Computed values

TaSn2S6 [P-3m1] by rev-vdW-DF2 -> D(E) averaged from about 0.2 eV below to about 0.2 eV above EF 0.243 states/eV per atom
ZnLa₄HgSe₈ [I4̄] by PET-OMat-S (machine-learned potential) -> atomic volume 32.4 Å³/atom
BaSnP₂O₈ [C2/m] by GGA-PBEsol -> calculated energy band gap 3.95 eV; vs experimental value: optical gap = 3.65 eV (UV absorption edge, UV-Vis absorption)
cubic perovskite BiAlO3 [Pm-3m], started as R-3m by MACE-MPA-0 (machine-learned potential) -> atomic volume 11.0 Å³/atom
Pt₇Au [Fm3̄m] by GGA-PBEsol -> density 21.26 g cm⁻³, average nearest-neighbour interatomic distance 2.784 Å, cell parameter a 7.874 Å, average of the 12 shortest interatomic distances from the Au site 2.784 Å
HfZr₂S₆ [P3̄m1] by rev-vdW-DF2 -> lowest optical phonon frequency at Γ (imaginary shown as negative) 23.00 cm-1
BiInSe₃, two-dimensional crystal, +2.4% uniaxial strain in its plane, at right angles to a shortest lattice vector by GGA-PBE -> energy relative to the unstrained structure 2.971 meV atom⁻¹, uniaxial stress (tension positive) 1.355 N/m
PtAu [Imma] by GGA-PBEsol -> atomic volume 16.0 Å³/atom